Calculated properties

When NbWCN (space group Pm) is calculated with r²SCAN, the minimum first-shell distance around W is 1.943 angstrom and the maximum distance from W to its first-shell neighbors is 2.103 angstrom.
We ran r2SCAN+D3(BJ) on W2SeTe3 (space group Pm) and found that its minimum first-shell distance around W is 2.516 angstrom and its maximum distance from W to its first-shell neighbors is 2.843 angstrom.
When W4BC (space group P2/c) is calculated with r²SCAN, the minimum first-shell distance around W is 2.105 angstrom and the maximum distance from W to its first-shell neighbors is 2.165 angstrom.
When Hf₂WAl₂Ga intermetallic (space group C2/m) is calculated with r²SCAN, the minimum first-shell distance around W is 2.648 angstrom and the maximum distance from W to its first-shell neighbors is 2.653 angstrom.
When yttrium tungsten oxide (YWO₄) (space group I4₁/a) (at 12 GPa) is calculated with r²SCAN (remark: doubtful), the minimum first-shell distance around W is 1.860 angstrom and the maximum distance from W to its first-shell neighbors is 1.860 angstrom.